Computed values

SevenNet-l3i5 (machine-learned potential) predicts that nickel diantimonide (space group Fm-3m) has a softest optical mode frequency at q = 0 (negative if unstable) of -61.91 cm-1.
DFT (PBEsol) gives L12 PtMn3 (space group Pm-3m) (-1.2% uniaxial strain parallel to [110]) (remark: doubtful) a softest optical mode frequency at q = 0 (negative if unstable) of 126.5 cm-1.
r2SCAN meta-GGA gives Ga3MgO (space group Pm-3m) a softest optical mode frequency at q = 0 (negative if unstable) of -238.1 cm-1.
SevenNet-0 (machine-learned potential) predicts that Au3AsSe4 (space group P-43m) has a softest optical mode frequency at q = 0 (negative if unstable) of -27.55 cm-1.